DFT results

Formula	Symmetry	Functional	Remark	Result
Cs2GeCl6	Fm-3m	r2SCAN+rVV10	-	highest phonon frequency 323 cm-1; highest longitudinal phonon frequency at gamma 323 cm-1; mean phonon frequency 152 cm-1; Debye temperature of the mean phonon frequency 292 K; widest phonon gap 50 cm-1; zero point energy 28.3 meV/atom
MnCuNaSe₂	P3m1	DFT (r2SCAN)	-	highest phonon frequency 263 cm-1; mean phonon frequency 135 cm-1; Debye temperature of the mean phonon frequency 258 K; widest phonon gap 10 cm-1; zero point energy 25.0 meV/atom; isochoric specific heat at 298 K 0.400 J/(g K)
In₃O₇P	R3m	DFT (r2SCAN)	-	highest phonon frequency 1106 cm-1; highest longitudinal phonon frequency at gamma 1106 cm-1; mean phonon frequency 403 cm-1; Debye temperature of the mean phonon frequency 773 K; widest phonon gap 170 cm-1; zero point energy 74.9 meV/atom
scandium formate	R-3c	r2SCAN+rVV10	-	highest phonon frequency 3063 cm-1; highest longitudinal phonon frequency at gamma 3062 cm-1; mean phonon frequency 828 cm-1; Debye temperature of the mean phonon frequency 1588 K; widest phonon gap 1313 cm-1; zero point energy 154.0 meV/atom
Zn2SnGeP4	I-4	DFT (r2SCAN)	-	highest phonon frequency 381 cm-1; highest longitudinal phonon frequency at gamma 381 cm-1; mean phonon frequency 232 cm-1; Debye temperature of the mean phonon frequency 445 K; widest phonon gap 75 cm-1; zero point energy 43.2 meV/atom
NiN2Se2	C2/m	r2SCAN+rVV10	may be too low, without LO-TO splitting	highest phonon frequency 2397 cm-1
KGdP₂O₇·2H₂O	P2₁/c	DFT (r2SCAN)	-	highest phonon frequency 3734 cm-1; highest longitudinal phonon frequency at gamma 3734 cm-1; mean phonon frequency 737 cm-1; Debye temperature of the mean phonon frequency 1413 K; widest phonon gap 1674 cm-1; zero point energy 137.0 meV/atom
ZnSrF₅	C2/c	DFT (r2SCAN)	has imaginary modes; may be too low, without LO-TO splitting	highest phonon frequency 592 cm-1
Mg₃Ag₅F₁₂	P-62m	DFT (r2SCAN)	may be too low, without LO-TO splitting	highest phonon frequency 464 cm-1
CuIn5Se8	P-42m	r2SCAN+rVV10	-	highest phonon frequency 239 cm-1; highest longitudinal phonon frequency at gamma 236 cm-1; mean phonon frequency 134 cm-1; Debye temperature of the mean phonon frequency 258 K; widest phonon gap 18 cm-1; zero point energy 25.0 meV/atom
Sn3WO6	C2/c	r2SCAN+rVV10	-	highest phonon frequency 906 cm-1; mean phonon frequency 307 cm-1; Debye temperature of the mean phonon frequency 590 K; widest phonon gap 77 cm-1; zero point energy 57.2 meV/atom; isochoric specific heat at 298 K 0.315 J/(g K)
Mn₂Ba₂O₅	Pbam	r2SCAN+U	-	highest phonon frequency 658 cm-1; highest longitudinal phonon frequency at gamma 656 cm-1; mean phonon frequency 291 cm-1; Debye temperature of the mean phonon frequency 558 K; widest phonon gap 16 cm-1; zero point energy 54.1 meV/atom
AlGaCaSe₄	P4/nbm	r2SCAN+rVV10	-	highest phonon frequency 422 cm-1; highest longitudinal phonon frequency at gamma 422 cm-1; mean phonon frequency 171 cm-1; Debye temperature of the mean phonon frequency 327 K; widest phonon gap 32 cm-1; zero point energy 31.7 meV/atom
Cu₂Pd₅Ta	I4/mmm	DFT (r2SCAN)	-	highest phonon frequency 241 cm-1; mean phonon frequency 148 cm-1; Debye temperature of the mean phonon frequency 284 K; widest phonon gap 0 cm-1; zero point energy 27.5 meV/atom; isochoric specific heat at 298 K 0.227 J/(g K)
InCuLa₂S₅	Pnma	DFT (r2SCAN)	-	highest phonon frequency 331 cm-1; mean phonon frequency 176 cm-1; Debye temperature of the mean phonon frequency 337 K; widest phonon gap 0 cm-1; zero point energy 32.7 meV/atom; isochoric specific heat at 298 K 0.339 J/(g K)
scheelite lutetium niobate	-	DFT (r2SCAN)	-	highest phonon frequency 827 cm-1; highest longitudinal phonon frequency at gamma 826 cm-1; mean phonon frequency 361 cm-1; Debye temperature of the mean phonon frequency 693 K; widest phonon gap 75 cm-1; zero point energy 67.2 meV/atom